V$_{2}$Ta$_{2}$BaO$_{11}$ in R$\bar{3}$m, No. 166
functional: r²SCAN with independent particles and HSE06's gap, where absorption reaches 1 per μm
remark: 0.40 eV above the gap
optical absorption edge taken at α = 1 μm⁻¹: 4.51 eV

AlGeTe in R$\bar{3}$m, No. 166
functional: r2SCAN meta-GGA
density: 4.32 g/cm³
ΔE vs. competing phases: -37 meV/atom
atomisation energy per atom: 3.60 eV/atom